Calculated properties

- (001)-oriented rock salt CrN surface (Fm-3m), slab thickness = 4.1 Å: PBEsol (remark: not the ground state; doubtful) net spin moment 0.65 Bohr magnetons per atom
- Fe3CoPt4 (P4/mmm): HISS net spin moment 1.68 Bohr magnetons per atom
- Cu2Ni4Pd (Cm): PBEsol net spin moment 0.31 Bohr magnetons per atom
- Ca2MnI6 (P-31m), ultrathin sheet, number of layers: 1: r2SCAN+rVV10 net spin moment 0.56 Bohr magnetons per atom
- (010)-oriented Na2CrF4 surface (P2_1/c), slab thickness = 4.7 Å: r2SCAN+rVV10 net spin moment 0.57 Bohr magnetons per atom
- (110)-oriented HfTaMn2 surface (P4/mmm), slab thickness = 6.5 Å: LDA net spin moment 0.52 Bohr magnetons per atom
- (110)-oriented Ba2HoTaO6 surface (Fm-3m), slab thickness = 5.9 Å: MS1 net spin moment 0.40 Bohr magnetons per atom
- PdCo2NiGe2 (P3m1), (11-20) surface, 6.0 Å film: PBEsol net spin moment 0.27 Bohr magnetons per atom
- VNiSi (Pnma), (010) surface, 3.5 Å film: r2SCAN net spin moment 0.48 Bohr magnetons per atom
- FeNi5P (P4/mmm): PBEsol net spin moment 0.67 Bohr magnetons per atom
- BaMoF6 (R-3m), (11-20) surface, 7.5 Å film: r2SCAN net spin moment 0.25 Bohr magnetons per atom
- GdP, film, in (001) orientation,, t ≈ 8 Å, outermost Gd atoms replaced with Y: WC net spin moment 1.17 Bohr magnetons per atom
- (110)-oriented ScVAu4 surface (P4/mmm), slab thickness = 9.7 Å: HSE06 net spin moment 0.47 Bohr magnetons per atom
- (100)-oriented melilite-type Ba2CuGe2O7 surface, slab thickness = 4.2 Å: r2SCAN net spin moment 0.08 Bohr magnetons per atom
- Mg2Ga2AlVS6Se2 (Cm): HSE06 net spin moment 0.14 Bohr magnetons per atom
- (101)-oriented rutile VO2 surface (P4_2/mnm), slab thickness = 9.5 Å: HSE06 net spin moment 0.33 Bohr magnetons per atom